According to r2SCAN, Pd4Mg2La3 in C2/m, No. 12 has a reflectance (450 nm) of 41 %, a reflectance (550 nm) of 51 %, a reflectance (633 nm) of 58 % and a reflectance (650 nm) of 58 %.
At the r2SCAN level, PuSc3S4 in R-3m, No. 166 shows a volume of 18.8 Å³ per atom.
According to r2SCAN, ordered K1.5Na0.5TcO4 in C2/m, No. 12 has a field gradient Vzz (Na) of -0.67 ×10²¹ V/m², a field gradient's asymmetry (Na) of 0.10, a quadrupole coupling size (Na) of 1.69 MHz, a highest NQR line (Na) of 0.849 MHz, a field gradient Vzz (Tc) of 13.4 ×10²¹ V/m² and a field gradient's asymmetry (Tc) of 0.24.
According to r2SCAN+rVV10, MgSr3O in Pm-3m, No. 221 has a hydrostatic bulk modulus of 35.0 GPa.